{"compound": "Ta4Nb2C5", "space_group": "C2/m", "system": "(110) surface, 13.5 Å film", "method": "r²SCAN", "density of states within about 0.2 eV of the Fermi energy [states/eV per atom]": 0.395}
{"compound": "YAuCuSi2", "space_group": "I-4m2", "method": "HSEsol", "density of states within about 0.2 eV of the Fermi energy [states/eV per atom]": 0.171}
{"compound": "TaSe2", "space_group": "Cmce", "system": "sheet, 2 layers", "method": "r2SCAN+D3(BJ)", "density of states within about 0.2 eV of the Fermi energy [states/eV per atom]": 0.776}
{"compound": "MoRuAl(110) surface", "space_group": "No. 107", "system": "film 8.3 angstroms in thickness", "method": "HSE12s", "density of states within about 0.2 eV of the Fermi energy [states/eV per atom]": 0.486}